* aluminum phosphate (AlPO4) (P21): a fit to the RPA's screening (on r²SCAN's bands) inverse range of the screening 1.35 Å⁻¹